Q: What does DFT-HSE06 give for In₄AlP₃Sb₂ [Imm2, no. 44] (under 2 GPa)?
A: The distance from Sb to its farthest first-shell neighbor is 2.746 Å and the relative volume change is -3.036 %.